| Compound | Space group | Case | Theory | Remark | Density of states within about 0.4 eV of the Fermi level [states/eV per atom] |
|---|---|---|---|---|---|
| MgSnAs2 | R3m | neutral H interstitial, 28-atom cell | DFT (r2SCAN) | doubtful: the average over energy may be far from the value at the Fermi level itself, and can even change the other way | 0.119 |
| PtGe2 | Pnnm | neutral Pt vacancy, 24-atom cell | SCAN | - | 0.370 |
| 1T-TaSe₂ | - | phosphorus incorporated on the selenium sublattice, 12.5% P doping, -3% biaxial strain in the (0001) plane | PBE+D3(BJ) | - | 0.441 |
| C1 N1 Zr3 | R3c | phosphorus incorporated on the nitrogen sublattice, 1/6 substitution | DFT (r2SCAN) | - | 0.582 |
| Ge2 Si5 Sn3 | Cm | - | SCAN | - | 0.078 |
| Au1 Cd1 Sb1 | F4̄3m | - | DFT-PBEsol | doubtful | 0.357 |
| Nb1 Pt2 Si3 | Pmc2₁ | hafnium incorporated on the niobium sublattice, 1/4 substitution | DFT (r2SCAN) | - | 0.312 |
| Al4 Cu1 Pt1 | I422 | - | DFT-PBEsol | - | 0.360 |